DFT results

Task: estimate the r2SCAN molecular dynamics result for the recoil ejection of Hf(OH) from the surface of amorphous HfO₂ surface with 6.7 OH per square nanometre (single-trajectory MD, 21.96 eV recoil of the whole Hf(OH) group along the outward surface normal, 5 Hf-O bonds to the surface, Hf 3.64 Å below the highest atom, 1.19 nm² cell, 0 K, departing fragment including ligands taken along by the kicked atoms and excluding any that broke off) (remark: may be off, as the trajectory didn't conserve energy well; a learned potential made the glass).
Answer: total on-site magnetic moment of the departing fragment's atoms at 259.5 fs 0.00 μ_B